When InGaAlAs3 [Imm2, #44] is calculated with PBEsol, the mean atomic volume is 25 Å³ per atom. We ran PET-MAD-S 1.6+D3(BJ) (machine-learned potential) on a freestanding sheet of InSe [R3m, #160] (thickness 1 layer) and found that its formation energy from the elements is -0.6 eV/atom. When a neutral vacancy on the S sublattice (next to 1 Ta and 2 Zr) in TaZrS4 [P2/m, #10] (vs. pure elements, 24 atoms/cell) is calculated with PET-MAD-S 1.6 (machine-learned potential) (remark: doubtful: it includes the strain energy of another functional's geometry), the defect formation energy is 3.3 eV. We ran PBEsol on the (10-10) surface plane of MgNi2O3 [P-3m1, #164] (film thickness 5.1 Å) (remark: doubtful) and found that its maximum local spin moment is 0.660 μ_B. When a freestanding sheet of BiSbSe2Te [C2/m, #12] (thickness 1 layer) is calculated with PBE+D3(BJ), the valence band maximum below the vacuum level is 5.6 eV. We ran PBEsol on a freestanding sheet of BiSbSTe2 and found that its formation energy from the elements is -0.2 eV/atom. We ran PBE+D3 on ordered Mg2Sn0.5Si0.5O4 [F-43m, #216] and found that its formation energy from the elements is -2.6 eV/atom. When Se-site P (site 1 of 5) in ordered Hf0.6Zr0.4Se2 [P-3m1, #164] (substitution level 1/30) is calculated with PBE+D3(BJ), the substitution energy E_sub is 1.8 eV. We ran PBE on InGa3As2Sb2 [Fmm2] and found that its calculated density is 5.270 g/cm3, its nearest-neighbor distance averaged over all atoms is 2.586 angstrom, its a-axis length is 8.598 angstrom, its b is 8.631 angstrom, its unit-cell edge length c is 12.18 angstrom and its avg. distance from In to its 4 NNs is 2.752 angstrom. We ran PBEsol on Ba4Nb2O9 [P63/m, #176] and found that its formation energy from the elements is -2.9 eV/atom. We ran rev-vdW-DF2 on a sheet of WMoO6 [Pm] (1 layer) and found that its energy of cleavage is 0.3 J m-2. We ran PBEsol on the (010) surface plane of ordered Al0.75In0.25N [Cm, #8] (film thickness 6.4 Å) and found that its electron affinity is 3.9 eV. When Al2GeSiO7 [Cm] is calculated with MACE-MPA-0 (machine-learned potential), the mean atomic volume is 11 Å³ per atom. We ran PBE+D3(BJ) on a freestanding sheet of ordered PtSe1.5Te0.5 [P3m1, #156] (3-layer-thick film) and found that its D(E) averaged from about 0.2 eV below to about 0.2 eV above E_F is 0.271 states/eV per atom. When a sheet of BiSbTe3 [R3m] (2 layers) is calculated with PBE+D3 (remark: doubtful), the electron affinity is 4.3 eV. When LiAgI2O6 [P3, #143] is calculated with WC, the direction-averaged hole mass m_h (harmonic mean) is 1.777 mₑ. We ran SevenNet-0 (machine-learned potential) on LiSbTe2 [P-421m, #113] (remark: doubtful: it relaxed to a cell whose proportions differ from the given one's by over 8%) and found that its G_VRH is 7.69 GPa, its Hill Young's modulus E_H is 20.69 GPa, its c11 is 45.04 GPa, its c12 is 25.15 GPa, its c13 is 16.58 GPa and its c33 is 19.70 GPa. When ordered Ga0.5Al0.5N [Cm, #8] is calculated with PBEsol, the computed lowest direct band-gap energy E_dir is 2.781 eV. We ran PBEsol on the (110) surface plane of L10 NiCu [P4/mmm, #123] (film thickness 10.5 Å) and found that its computed bandgap is 0.0 eV. We ran EAM (force field) on the (100) surface plane of D023 ZrAl3 [I4/mmm, #139] (film thickness 8.0 Å) and found that its specific surface energy is 1.0 J m-2. We ran PBEsol on a neutral Sc-on-Ni antisite defect in half-Heusler ScNiSb (supercell of 24 atoms) and found that its average outward movement of the atoms coordinating the defect site is 0.163 angstrom and its maximum change in position of a host atom is 0.259 angstrom. When BiSb3Se6 [R3m, #160] is calculated with vdW-DF-C09 (remark: doubtful: it includes the strain energy of another functional's geometry), the formation energy from the elements is -0.3 eV/atom. We ran WC on the (010) surface plane of Na2SO4-V (film thickness 7.1 Å) and found that its electron affinity is 1.4 eV. When a neutral vacancy on the Pt sublattice (site 2 of 3) in Pt3Zn3Al2 [Pm, #6] (supercell of 32 atoms) is calculated with PBEsol, the D(E) averaged from about 0.4 eV below to about 0.4 eV above E_F is 0.284 states/eV per atom. When O-site N (next to 1 Cd and 3 In) in ordered Cd0.5Zn0.5In2O4 [F-43m, #216] (doped with 6.25% nitrogen) is calculated with LDA, the total magnetic moment per cell is 1 μ_B and the maximum local spin moment is 0.505 μ_B. We ran r2SCAN on ordered Ge0.5Si0.5O2 [Cmmm, #65] and found that its G_VRH is 183.4 GPa, its Hill Young's modulus E_H is 452.4 GPa, its Poisson's ratio (Hill) is 0.234, its v_L (polycrystal) is 9.946 km s⁻¹, its speed of sound (shear waves, polycrystal) is 5.864 km s⁻¹ and its Debye characteristic temperature from elastic data is 946.1 K. When the (001) surface plane of KMnS2 [C2/c, #15] (film thickness 9.7 Å) is calculated with LDA, the vacuum work function is 4.7 eV. We ran r2SCAN on Nb substituting for W in WS3 [Pm-3m] (1 in 8) (remark: doubtful) and found that its substitution energy E_sub is -1.5 eV. We ran PBEsol on the (11-20) surface plane of In4NPAs2 [R3m, #160] (film thickness 10.2 Å) and found that its specific surface energy is 0.4 J m-2. When a freestanding sheet of CuSe [P4/nmm, #129] (2-layer-thick film) is calculated with rev-vdW-DF2, the D(E) averaged from about 0.2 eV below to about 0.2 eV above E_F is 0.745 states/eV per atom. When the (101) surface plane of Cs2SnBr2I4 [I4/mmm, #139] (film thickness 20.5 Å) is calculated with revPBE, the valence band maximum below the vacuum level is 5.6 eV. When Zn-site Al (site 1 of 2) in ordered Mg0.25Zn0.75O [Amm2, #38] (substitution level 1/12) is calculated with PBE, the substitution energy E_sub is -2.8 eV.